crystal & symmetry & theory & remark & θ_D from the mean sound velocity [K] \\
\hline
NbW & Pm-3m & PET-MAD-S 1.6 (machine-learned potential) & - & 268.2 \\
YRe2SiB & Cmcm & MACE-MPA-0 (machine-learned potential) & - & 320.7 \\
Na2BrCl & P4/mmm & DFT-PBE & - & 245.0 \\
YSc2AlN4 & Cmmm & DFT-PBE & - & 745.8 \\
Ag4Br3Cl & Pm-3m & GFN1-xTB (tight binding) & - & 147.2 \\
InPN2O & Cm & SevenNet-l3i5 (machine-learned potential) & - & 399.5 \\
quaternary Heusler RuFeCoSi & - & DFT (LDA) & - & 504.9 \\
YLuN2 & P4/mmm & DFT-PBE & - & 531.8 \\
SrTeO3 & P21/m & SevenNet-0+D3(BJ) (machine-learned potential) & - & 256.3 \\
ZnAlGaSe4 & I-4 & MACE-MPA-0 (machine-learned potential) & - & 261.0 \\
In2Ga3As5 & C2 & DFT-PBEsol & - & 281.8 \\
In4Al3GaO12 & R3 & DFT-PBE & - & 561.5 \\
InAlN2 & Pmn21 & PET-OMAD-S (machine-learned potential) & - & 549.2 \\
SnGeSi2O8 & Immm & DFT-PBEsol & - & 789.0 \\
TiWAlSn3 & Cc & PET-OMAD-S (machine-learned potential) & - & 292.5 \\
Mg3ZnTeSe3 & Imma & PET-OMAD-S (machine-learned potential) & - & 315.6 \\
SiGe3 & P-4m2 & GFN1-xTB (tight binding) & - & 335.0 \\
Ga2Al4As3Sb3 & Pm & r2SCAN+D3(BJ) & - & 327.1 \\
In2AlGaAsSb3 & Amm2 & DFT-PBEsol & doubtful & 229.6 \\
MnFeNi2Pt4 & I4/mmm & PET-OMat-S (machine-learned potential) & - & 336.9 \\
Hf2CN & P4/mmm & PET-OMAD-S (machine-learned potential) & - & 515.2 \\
Si3Ge5 & P-43m & DFT-PBEsol & - & 420.3 \\
PdNiGe & Amm2 & DFT-PBE & - & 294.1 \\
In4P2AsSb & Pmm2 & r2SCAN+D3(BJ)-ATM & - & 257.1 \\